Calculated properties

formula  system  theory  remark  ¹⁷O quadrupole coupling constant (C_Q) [MHz]
a-GaZnO (Ga:Zn = 2:1)  O atom (bonded to 3 Ga at 1.90 to 1.92 Å), pristine structure from quench run 7  LAK on r2SCAN geometries  such values missed their lab check; a learned potential made the glass  5.91